Calculated properties

| Crystal | Symmetry | System | Method | Remark | Result |
|---|---|---|---|---|---|
| Sc₄InS₂ | Cmcm | V_Sc⁰ defect (10-fold site), 28-atom cell, μi = μi(pure element) | r2SCAN meta-GGA | - | E_form 2.19 eV |
| (112̄0)-oriented HgZn₂S₂Se surface | R3m | film 7.9 angstroms in thickness | DFT (PBEsol) | - | E_surf 0.23 J m-2 |
| Ga₆As₄PSb | P1 | - | MACE-MPA-0 (machine-learned potential) | - | E_form -0.18 eV/atom |
| CdZnO2 | I-42d | Cu substituting for Zn, 1 in 8 | vdW-DF-cx | - | net spin magnetic moment per cell 1.074 μB; highest spin magnetic moment among all atomic sites 0.573 μB |
| (001)-oriented IrPTe surface | P2₁3 | film 6.0 angstroms in thickness | SG4 | - | VBM depth below vacuum 4.82 eV |
| (110)-oriented TaSe₄ surface | P4/mcc | film 8.3 angstroms in thickness | GAM | doubtful | density of electronic states g(E) within roughly 0.2 eV on either side of the Fermi level 0.351 states/eV per atom |
| Ca2MgO3 | Immm | (001) surface, 14.6 Å film | r2SCAN meta-GGA | - | E_surf 1.60 J m-2 |
| Sn3S4Se2 | R3 | sheet, 3 layers | DFT-LDA | - | calculated direct band gap 1.054 eV |
| La₃Ga₄Cl | I4/mcm | Se_Cl defect, sublattice concentration 1/4 | DFT (PBEsol) | - | substitutional energy -0.09 eV |
| Cs6AlSb3 | P21/m | (010) surface, 12.9 Å film | HSE12s | - | calculated direct band gap 0.752 eV |
| La₂RhSn₄ | Amm2 | - | r²SCAN+rVV10 | - | density of electronic states g(E) within roughly 0.2 eV on either side of the Fermi level 0.497 states/eV per atom |
| AgAl₆ | R3̄m | - | DFT (PBEsol) | - | C33 134.0 GPa; C44 38.96 GPa; νH 0.344; isotropic aggregate VP 5.757 km/s; transverse acoustic velocity vT in polycrystalline form 2.806 km/s; elastic-constant Debye temperature TD 370.9 K |
| ZrCuGeAs | P4/nmm | (100) surface, 9.2 Å film | DFT (PBEsol) | - | E_surf 1.65 J m-2 |
| Pt₄As₇N | R3 | - | r2SCAN meta-GGA | doubtful: it includes the strain energy of another functional's geometry | alloy formation enthalpy from the Pa3̄ parent compounds PtN₂ and PtAs₂ 150.7 meV per atom |
| MgAl₂SnO₆ | R3 | - | DD-r²SCANH | - | calculated Eg 6.55 eV |
| ZrTa₂NbN₄ | P6̄m2 | V_N⁰ defect (next to 3 Nb and 3 Ta), 32-atom cell, μi = μi(pure element) | MS-B86bl | doubtful: it includes the strain energy of another functional's geometry | E_form 2.65 eV |
| Y₄Rh₃Pd | P4/mmm | Rh_Pd⁰ defect, 32-atom cell, μi = μi(pure element) | HSE06 hybrid DFT | doubtful: it includes the strain energy of another functional's geometry | E_form -0.02 eV |
| LiH2N | - | neutral Li vacancy in a sheet, 48-atom cell | LAK | doubtful | work function Φ 4.94 eV |
| Y₃AuZn₂AlGa₂ | Amm2 | - | DFT-LDA | doubtful: it includes the strain energy of another functional's geometry | E_form -0.65 eV/atom |
| (001)-oriented NbVSi surface | Pnma | film 3.9 angstroms in thickness | r2SCAN meta-GGA | - | mean distance to the closest neighbouring atom 2.512 angstrom; extent of the slab's atomic coordinates along the surface normal 2.460 angstrom; shortest interatomic distance 2.470 angstrom |
| Mo₆IrCu | Pm3̄ | Pt_Cu defect, sublattice concentration 1/4 | r²SCAN+SOC | - | density of electronic states g(E) within roughly 0.4 eV on either side of the Fermi level 0.944 states/eV per atom |
| Sn2SbSe4 | Fdd2 | - | HSE06 hybrid DFT | doubtful: it includes the strain energy of another functional's geometry | E_form -0.28 eV/atom |
| TaMoS₃Se | P3̄m1 | Se_S⁰ defect (site 3 of 3), 36-atom supercell | HSE06 hybrid DFT | - | density of electronic states g(E) within roughly 0.4 eV on either side of the Fermi level 0.269 states/eV per atom |
| Fe₂Ge | P6̄2m | - | DFT (PBEsol) | without LO-TO splitting | highest phonon wavenumber at q = 0 (without LO–TO splitting) 318 cm⁻¹ |